DFT results

r2SCAN+SOC gives holes in Be2Ge2As3P (C2, #5) (remark: The undoped crystal's own electrons and holes change the coefficient by 10 μV/K or more up to 10¹⁸ per cm³ at 900 K, and the second set's often at heavier doping and lower temperature too. Those values hang on the gap, and on giving electrons and holes the same relaxation time. r2SCAN usually makes a gap too narrow. HSE06 gives these bands a gap of 1.24 eV) a highest power factor over relaxation time (300 K) of 8.7 ×10¹⁰ W/(m K² s), a highest power factor over relaxation time (600 K) of 31 ×10¹⁰ W/(m K² s) and a highest power factor over relaxation time (900 K) of 60 ×10¹⁰ W/(m K² s).